Computed values

Ti(N(CH3)2)2(NH3)Cp adsorbed on N/Ti-terminated TiN(100) by RPBE//rev-vdW-DF2 (remark: the same calculation in rev-vdW-DF2 missed its lab check) -> formation energy (against Ti(s), CH4(g), NH3(g) and H2(g)) 10.50 eV
O vacancy near the SiO2/strained-Si0.75Ge0.25(110) interface, strain set by Si, SiO2 (amorphous), 3.4 Å in from interface 2, site with silicon coordination 2, μe at the Si0.75Ge0.25 valence band top, energy referred to O2 molecules by HISS (remark: one site in one model; not checked against measurements) -> formation energy (charge +2) 6.07 eV, formation energy (charge 0) 5.55 eV
Mo(110) with adsorbed CCHCHCO by rev-vdW-DF2 (remark: this method missed its lab check) -> formation energy (against CH4(g), H2O(g) and H2(g)) 2.63 eV
cyclo[CH2CH2CHCHCH2CHCHCH] adsorbed on Rh(111) by r2SCAN+rVV10//rev-vdW-DF2 (remark: the same calculation in rev-vdW-DF2 missed its lab check; the slab's lower magnetic state isn't used) -> formation energy (against CH4(g) and H2(g)) 6.57 eV
CH3CHCH3 on Co/Si-terminated CoSi(100) by rev-vdW-DF2 (remark: this method missed its lab check) -> formation energy (against CH4(g) and H2(g)) 1.31 eV
one added water molecule (whole or as two hydroxyls) in amorphous In-Ga-Zn oxide (In:Ga:Zn = 3:1:1), at a site beside a void where it rests at charge 0 as two hydroxyls, with O bonded to Zn at 2.05 Å, In at 2.10 Å, In at 2.53 Å, and O bonded to In at 2.19 Å, In at 2.22 Å, In at 2.33 Å, Fermi level at the conduction band minimum, against water vapour by HSE06 (relaxed in HSE06) (remark: a learned potential made the glass; not checked against measurements, and a related check on crystals missed; without dispersion; one site in one model) -> formation energy (charge 0) -0.70 eV
near-interfacial interstitial H in a stack of nitrided SiO2 on the polar faces of 4H-SiC, 4.9 Å into the 4H-SiC from interface 1, the Si face, (0001), of 4H-SiC against nitrided SiO2, bonded to 1 C + 1 Si at charge +1, bonded to 2 Si at charge -1, Fermi level at the VBM of 4H-SiC, against H2 molecules by HISS (remark: one site in one model; not checked against measurements) -> formation energy (charge +1) -0.04 eV, formation energy (charge 0) 3.14 eV
Co(0001) with adsorbed CHCHCHCHCHC by r2SCAN+rVV10//rev-vdW-DF2 (remark: the same calculation in rev-vdW-DF2 missed its lab check; its magnetic state may differ from rev-vdW-DF2's) -> formation energy (against CH4(g) and H2(g)) 7.08 eV
atomic N adsorbed on Mo/Si-terminated tetragonal MoSi2(110) by rev-vdW-DF2 (remark: this method missed its lab check) -> formation energy (against NH3(g) and H2(g)) -0.52 eV
W(110) with adsorbed CH2CCH by r2SCAN+rVV10//rev-vdW-DF2 (remark: the same calculation in rev-vdW-DF2 missed its lab check) -> formation energy (against CH4(g) and H2(g)) 1.33 eV
Ru(10-15) with adsorbed CH3C(C)C(CH2)CH2 by rev-vdW-DF2 (remark: this method missed its lab check) -> formation energy (against CH4(g) and H2(g)) 3.56 eV
O-site N dopant in amorphous InGaZnO (In/Ga/Zn = 2/1/2), fourfold-coordinated O site, originally 1.94 Å from Ga, 1.98 and 1.99 Å from two Zn, 2.22 Å from In, Fermi level at the bottom of the conduction band, ½N2 and ½O2 as references by DD-PBE0 (remark: a learned potential made the glass; not checked against measurements, and a related check on crystals missed; one site in one model; includes a lasting rearrangement of the glass) -> formation energy (charge +1) 5.81 eV
Ir(MeCp) adsorbed on Ir(111) precovered with 5.0 O per nm², lateral cell area: 1.61 nm² by rev-vdW-DF2 (remark: this method missed its lab check on clean surfaces) -> formation energy (against Ir(s), CH4(g) and H2(g)) 5.34 eV
Al(Me-amd) adsorbed on Al/Rh-terminated RhAl(110), Me-amd: N,N'-dimethylacetamidinate by RPBE//rev-vdW-DF2 (remark: the same calculation in rev-vdW-DF2 missed its lab check) -> formation energy (against Al(s), CH4(g), NH3(g) and H2(g)) 3.12 eV
Al(CH3CH(CH2)CH3)2 adsorbed on Al/Ir-terminated IrAl(110) by optB88-vdW//rev-vdW-DF2 (remark: the same calculation in rev-vdW-DF2 missed its lab check) -> formation energy (against Al(s), CH4(g) and H2(g)) 2.66 eV
N_O in a-Ga2O3, O site originally coordinated by three Ga at 1.81, 1.87 and 1.92 Å, Fermi level at the CBM, relative to ½N2 and ½O2 by HISS (remark: a learned potential made the glass; not checked against measurements, and a related check on crystals missed; one site in one model) -> formation energy (charge +1) 7.23 eV, formation energy (charge -1) 2.90 eV
O-site F dopant in amorphous InGaZnO (In/Ga/Zn = 2/2/1), at an O site with original bond lengths of 1.83 and 1.87 Å (Ga–O) and 2.19 Å (In–O), EF at the CBM, relative to ½F2 and ½O2 by HISS (remark: a learned potential made the glass; not checked against measurements; one site in one model) -> formation energy (charge +1) -0.25 eV, formation energy (charge -1) 0.47 eV
interstitial H near the interface of pseudomorphic Al0.25Ga0.75N on GaN(0001), 0.1 Å into the Al0.25Ga0.75N from interface 2, the N face, (000-1), of GaN against Al0.25Ga0.75N, bonded to 1 Ga + 1 N at charge +1, bonded to 1 Al + 2 Ga at charge -1, Fermi level at the VBM of GaN, against H2 molecules by DFT-HSE06 (remark: one site in one model; not checked against measurements) -> formation energy (charge 0) 2.98 eV, formation energy (charge -1) 4.88 eV
Ta(NH2)Br2_ad on N-term. ε-TaN(10-11) by rev-vdW-DF2 (remark: this method missed its lab check) -> formation energy (against Ta(s), HBr(g), NH3(g) and H2(g)) -5.31 eV
Cl at an interstitial site in amorphous In-Zn oxide (In:Zn = 1:2 at. ratio), at a site where it is a chloride anion at net charge -1, Cl bound to Zn neighbors at 2.26 and 2.58 Å, electron chemical potential at the CBM, μ_Cl = ½μ(Cl2) by HISS (remark: a learned potential made the glass; not checked against measurements; one site in one model; includes a lasting rearrangement of the glass) -> formation energy (charge -1) -1.41 eV
SiCl2OCH(CH3)2 adsorbed on Si/Ti-terminated C54-TiSi2(131) (axes a < b < c) by RPBE//rev-vdW-DF2 (remark: the same calculation in rev-vdW-DF2 missed its lab check; some starts fell apart, so it may be short-lived) -> formation energy (against CH4(g), H2O(g), SiH4(g), HCl(g) and H2(g)) -0.53 eV
O-site F dopant in amorphous InGaZnO (In/Ga/Zn = 1/3/6), threefold O site in the pristine host with Ga at 1.79 Å and Zn at 1.90 and 2.00 Å, EF = EC, ½F2 and ½O2 as references by HISS (remark: a learned potential made the glass; not checked against measurements; one site in one model; a lower form of another sort isn't counted) -> formation energy (charge +1) 0.07 eV
oxygen interstitial (O_i) in a-In-Ga-Zn-O with In:Ga:Zn = 1:1:2, site hosting a peroxo group at defect charge 0, one O neighboring Ga at 1.94 Å and Zn at 1.98 and 2.24 Å, its partner Zn at 2.09 and 2.22 Å, Fermi level at the bottom of the conduction band, with respect to 1/2 O2 by DFT-r2SCAN (remark: a learned potential made the glass; not checked against measurements, and a related check on crystals missed; one site in one model) -> formation energy (charge 0) 0.68 eV, formation energy (charge -2) -1.18 eV
Al(N(CH3)2)2 adsorbed on a (110)-oriented, aluminum-terminated Al3Ta substrate by RPBE//rev-vdW-DF2 (remark: the same calculation in rev-vdW-DF2 missed its lab check) -> formation energy (against Al(s), CH4(g), NH3(g) and H2(g)) 3.41 eV